Simulation summary

1. Zn2GeTe4 (I-42m, #121): r2SCAN+rVV10 formation energy from the elements -0.31 eV per atom
2. CaYAlO4 (I4mm, #107): r2SCAN+rVV10 formation energy from the elements -3.57 eV per atom
3. Sc3Mg2Tc (Cmmm): r2SCAN+rVV10 formation energy from the elements -0.15 eV per atom
4. CuAlSiSe4 (I-4, #82): DFT-HSE06 formation energy from the elements -0.68 eV per atom
5. UPtZn (Pnma, #62), spin polarization neglected: DFT-r2SCAN formation energy from the elements -0.46 eV per atom
6. InVCl3 (P6_3cm, #185): r2SCAN+rVV10 formation energy from the elements -1.46 eV per atom
7. BaMg2Ga2N4 (Cm): r2SCAN+rVV10 formation energy from the elements -0.86 eV per atom
8. AgZnInTe3 (Cm, #8): HSE06+D3 formation energy from the elements -0.36 eV per atom
9. Mn3Co2 (R-3m, #166): DFT-r2SCAN formation energy from the elements -0.13 eV per atom
10. AgVN2 (I-42d, #122): DFT-r2SCAN formation energy from the elements -0.39 eV per atom
11. Hf3Au4 (I4/mmm): DFT-r2SCAN formation energy from the elements -0.60 eV per atom
12. Zn4BeS5 (I-4m2, #119): r2SCAN+rVV10 formation energy from the elements -1.01 eV per atom